First-principles data

We ran GGA-PBE on Sr2TiRuO6 (space group No. 87) and found that its density of states within about 0.4 eV of the Fermi level is 0.286 states/eV per atom and its largest spin moment on one atom is 1.369 μB.
We ran rev-vdW-DF2 on NbSiC2 (space group No. 164) and found that its energy of formation is 0.13 eV/atom.
We ran GGA-PBEsol on GeSi2O6 (space group No. 5) and found that its density is 3.174 g/cm³, its mean distance to the nearest neighbour is 1.649 Å, its lattice constant a is 8.655 Å, its lattice constant b is 4.923 Å, its lattice constant c is 5.522 Å and its β of the conventional cell is 90.66 °.
When Ti2SeS (space group No. 44) (+0.75% biaxial strain parallel to (100)) is calculated with GGA-PBEsol (remark: doubtful), the density of states within about 0.2 eV of the Fermi level is 0.211 states/eV per atom.
When BiNiO2S (space group No. 25) is calculated with rev-vdW-DF2, the energy of formation is -0.61 eV/atom.
When TaAlB4 (space group No. 47) is calculated with GGA-PBE (remark: without LO-TO splitting), the top optical phonon is 958 cm-1.
We ran MACE-MPA-0 (machine-learned potential) on PtCoSi (space group No. 156) (remark: without LO-TO splitting) and found that its top optical phonon is 375 cm-1.
When Ge2SiN4 (space group I-42d) is calculated with HSE06@PBE, the computed smallest direct gap is 4.235 eV.
When Sc3GaAlN5 (space group No. 107) is calculated with MACE-MPA-0+D3(BJ) (machine-learned potential), the bulk modulus is 211 GPa.
When La2FeNiGa4 (space group No. 38) (+1.2% biaxial strain parallel to (001)) is calculated with GGA-PBE, the net moment is 0.26 μB/atom.
We ran GGA-PBEsol on Ag4Cu5Sn2Sb (space group Cm) (-4.5% biaxial strain in the (001) plane) and found that its density of states within about 0.4 eV of the Fermi level is 0.298 states/eV per atom, its energy relative to the unstrained cell is 25.02 meV/atom and its mean in-plane stress, positive in tension is -5.413 GPa.
When RhCuAl4 (space group No. 97) (-1% [001] uniaxial strain) is calculated with GGA-PBE (remark: doubtful: the k-mesh, or the interpolation on it, may be too coarse), the density of states within about 0.2 eV of the Fermi level is 0.364 states/eV per atom.